Calculated properties

HSE predicts that an O vacancy holding one H (charge 0; as H on metal; the missing O was bonded to 2 In and 1 Zn; nearest metals Zn at 1.8 Å, In at 2.2 Å, In at 2.3 Å, Zn at 2.9 Å and Ga at 3.5 Å) in a-InGaZnO (In:Ga:Zn = 2:1:2) (remark: not checked against measurements; a learned potential made the glass; it may ionize in a larger cell) has a ΔE vs. the mean of the q+1 and q−1 charge states (state q never stable if ΔE > 0) of 1.03 eV. rev-vdW-DF2 predicts that the band of the O-H stretch of OH bonded to Ga (one mode per cell) at the reacting site after the step O-H* + AlMe3 → O-AlMe2* + CH4 on amorphous InGaZnO4 with 6.9 OH per nm² (1.2 nm² cell) (remark: such values missed their lab check in r2SCAN+rVV10; one small patch, and a learned potential made the glass; the product may have lower forms) has a harmonic frequency of 3671 cm^-1. r2SCAN molecular dynamics predicts that the recoil ejection of F from the surface of F/Mo(100) at a coverage of 5.1 atoms/nm² (kick along the outward normal to the F atom, which has 2 F-Mo bonds to the surface and is outermost, 0.79 nm² cell at 0 K) (remark: not checked against measurements; r2SCAN probably overstates the slab's magnetism) has an outward kinetic energy of the emitted fluorine atom far from the surface, estimated for a recoil of 8.267 eV of 2.46 eV. r²SCAN gives W-site Na in amorphous Ru₄₆W₂₈N₂₆ (mean over sites) (remark: not checked against measurements; a learned potential made the glass; only 1 site gave a value; sites were chosen for an easy hop of the host's atom) an impurity–vacancy binding energy with a neighboring V_W (positive values mean attraction) of -0.75 eV, a migration barrier into a neighboring W vacancy of 0.19 eV and a ΔQ relative to W self-diffusion (ΔEm − Eb, vacancy mechanism, Eb > 0 for attraction) of -0.50 eV. GGA-PBEsol predicts that Auᵢ diffusion in wurtzite zinc(II) oxide (path: the lowest for long-range travel, charge +1) (remark: not checked against measurements) has a migration barrier of 1.01 eV. HSE gives a Sc–vacancy defect pair (Sc_Mg–v_Mg) in magnesia (MgO) (space group Fm3̄m, no. 225) (charge +2, spin 3/2, about C2v symmetry, nucleus: Mg with 6 O at 2.03 to 2.20 Å, 4.78 Å from the atom with the most spin, mean of 2 alike) (remark: the isotropic part lacks core polarization) an isotropic hyperfine constant a(²⁵Mg) of 1.46 MHz and a ²⁵Mg axial hyperfine parameter b (A∥ = a + 2b) of -0.23 MHz. LAK on r2SCAN geometries predicts that an O atom (neighbours Ga at 1.89 Å (which has 5 O), Ga at 1.91 Å (3 O), Ga at 2.03 Å (5 O), Zn at 2.38 Å (5 O); 2.5 Å from the defect) at an O vacancy with two H 2.3 and 2.4 Å away (charge +1; as H2; the missing O was bonded to 3 Ga; the metals nearest to the vacant site are Ga at 1.7 Å, Ga at 2.6 Å, Ga at 2.8 Å, Ga at 2.9 Å and Ga at 3.4 Å) in amorphous gallium zinc oxide with an atomic Ga:Zn ratio of 5:1 (remark: not checked against measurements; a learned potential made the glass; this form is never the stable one in HSE06) has an isotropic hyperfine interaction constant of the ¹⁷O nucleus of -66.2 MHz, a ¹⁷O hyperfine principal value (smallest in magnitude) of -56.0 MHz, a principal value of A(¹⁷O) with the second-largest magnitude of -56.6 MHz and a ¹⁷O hyperfine principal value (largest in magnitude) of -86.1 MHz. rev-vdW-DF2 gives a 5-layer stack of BN in Ab Bc Ca Ab Bc stacking (sites lettered from the bottom, anions in capitals) (remark: not checked against measurements; this method probably binds layers somewhat too strongly) a per-interface interlayer cohesive energy of 21.30 meV Å⁻². rev-vdW-DF2 gives COOH on Rh(111) at an initial Cp coverage of 1.3 nm⁻² (1.57 nm² cell) a d(O_ads–Rh_surf), shortest of 2.20 angstrom, a d(C_ads–Rh_surf), shortest of 1.96 angstrom, a longest O-C bond length in the adsorbate of 1.34 angstrom and an O-H bond length of the adsorbed species of 0.98 angstrom. binary-encounter-Bethe (BEB) theory on G0W0 levels//ωB97X-D3(BJ) predicts that gaseous TiCpF2 (name: (cyclopentadienyl)difluorotitanium) (remark: not checked against measurements) has an electron-impact TICS at 10 eV of 0.159 Å², an electron-impact TICS at 12 eV of 0.785 Å², an electron-impact TICS at 15 eV of 1.98 Å², an electron-impact TICS at 20 eV of 5.33 Å², an electron-impact TICS at 30 eV of 10.5 Å² and an electron-impact TICS at 50 eV of 15.3 Å². r2SCAN on HSE06 geometries gives Mn on Ga's site next to Sc on Ga's site in wurtzite GaN (space group P63mc) (charge -1, spin 5/2, about Cs symmetry, nucleus: N with 3 Ga at 1.90 to 1.91 Å and 1 Mn at 2.07 Å, 2.07 Å from the atom with the most spin) (remark: in a test radical the isotropic part was over 25% off the all-electron value) a ¹⁴N isotropic hyperfine coupling constant of 2.33 MHz and a dipolar hyperfine coupling T of ¹⁴N (A∥ = A_iso + 2T) of 0.35 MHz. r2SCAN+rVV10 gives a wurtzite Al₀.₆₇Sc₀.₃₃N(0001) capacitor with short-circuited Pd(110) electrodes (8 cation planes thick, ordered alloy with zigzag chains of the rarer cation, fcc Pd strained to fit the film, abrupt single-domain model) (remark: the same calculation in HSE06 missed its lab check; the electrode is strained by up to 5.6%; an electrode reconstructed) an EC − EF at the interface that the polarisation points away from of 2.20 eV, an n-type SBH (polarization into the interface) of 1.43 eV, a hole Schottky barrier height with polarization pointing away from the interface of 0.83 eV and a hole Schottky barrier height with polarization pointing toward the interface of 1.61 eV. r2SCAN on HSE06 geometries gives an Al–Zr defect pair (Al_Hf–Zr_Hf) in monoclinic hafnium dioxide (charge 0, spin 1/2, about C1 symmetry, nucleus: O with 3 Hf at 2.04 to 2.17 Å, 2.74 Å from the atom with the most spin) (remark: a lower, rearranged state exists) a ¹⁷O CQ of 1.13 MHz and a spin-up minus spin-down electron count in the atom's Voronoi cell of 0.054 electrons. LAK on r2SCAN geometries gives an O atom (bonded to 4 In; 3.24 Å from the defect) at an O vacancy (charge 0; the missing O was bonded to 4 In; nearest metals In at 1.9 Å, In at 2.1 Å, In at 2.3 Å, In at 2.8 Å and In at 3.9 Å) in In₂O₃ with an amorphous structure (remark: such values missed their lab check; a learned potential made the glass; the structure isn't a minimum in HSE06; it may ionize in a larger cell) a ¹⁷O quadrupolar coupling constant C_Q of 2.97 MHz. ωB97M-V/C-PCM//B3LYP-D4 gives the aqueous oxidation of the Zn-Se bond of Zn(OH)(H2O)2-SeH (a cluster model of ZnSe) by H2O2 (3 further explicit waters, etchant at 1 mol/L, an alternative to the lowest path found, multistep oxidation) (remark: this method missed its lab check; rough, as a constrained structure stands in for a saddle; probably too high, as this functional overestimates saddles with a long O-O bond; the metal has fewer neighbors than in many solids, so may react far more easily than its film; the metal may hold too few waters; ωB97M-V's barriers on metals are below measured ones) an effective activation Gibbs energy at 25 °C (maximum rise above the lowest preceding minimum, reactants included) of 117.8 kJ mol⁻¹. ωB97X-D3(BJ) predicts that the product complex of the gas-phase ligand exchange MoH2Cp2 + SiCl4 → MoHCp2Cl + SiHCl3 (singlet) has a ΔS(298 K, 1 bar) relative to separated reactants of -140.3 J/(mol K) and a Hirshfeld charge of the first reactant fragment of 0.32 e.